Computed values

Compound  Space group  Theory  Bulk elastic modulus [GPa]
Sr5CdO6 (strontium cadmium oxide)  #12  PBEsol  98
PbGe2Si5  #156  PET-OMat-S (machine-learned potential)  63
Mo2TaW2N5 (molybdenum tantalum tungsten nitride)  #156  MACE-MPA-0 (machine-learned potential)  416
Ti-Au-Zn-Al compound TiAuZnAl  #47  HSE06  130
Ti3Mo3N4 (titanium molybdenum nitride)  #99  PET-OMat-S (machine-learned potential)  258
W-Pt compound WPt8  #139  PET-OMat-S (machine-learned potential)  253
BaPdH2 (barium palladium hydride)  #166  PBEsol  31
YIr  P63/mmc  PBEsol  118